Calculated properties

A sheet of MnGeCl4 (C2/m) (2 layers) was studied in PBEsol+SOC, where its total magnetic moment per atom equals 0.83 Bohr magnetons per atom.

The (001) surface of IrAsTe (P213) (12.3 Å film) was studied in BLYP, where its VBM depth below vacuum equals 4.49 eV.